r2SCAN run on RhBO3 [P6322], (10-12) surface plane finished: surface energy = 1.57 J/m2
r2SCAN run on CsInHf7O16 [P1], (100) surface plane finished: surface energy = 0.83 J/m2
r2SCAN run on Li2LaGaSe4 [I-42m], (101) surface finished: surface energy = 0.50 J/m2
r2SCAN+rVV10 run on Rb6PdGe4Cl24 [C2/m], (110) surface (remark: perhaps lowered by a distortion) finished: surface energy = 0.17 J/m2